Calculated properties

F/Si(100)-(2×1) (1 ML, one F per dimer atom), Si atom (in H8NSi3; bonded to 3 H and N; one of 2 alike) of reacted trisilylamine (split into FH8NSi3 (with F from the slab, with no bond to the surface) and H (on Si)), coverage 0.85 per nm² by PBEsol ΔSCF on r²SCAN+rVV10 geometries (remark: not checked against measurements; other products may be lower) -> core-level Si 2p3/2 binding-energy shift (relative to Si bonded to 3 H and N in gaseous SiH3(NSi2H6)) -0.36 eV
clean TiN(100) surface, Si atom (bonded to 2 Cl, and to N and Ti of the surface) of intact adsorbed SiCl2, coverage 0.86 per nm² by RPBE ΔSCF on r²SCAN+rVV10 geometries (remark: not checked against measurements) -> core-level Si 2p3/2 binding-energy shift (relative to Si bonded to 2 Cl in gaseous SiCl2, after adding the adsorbate-free surface's work function) -5.37 eV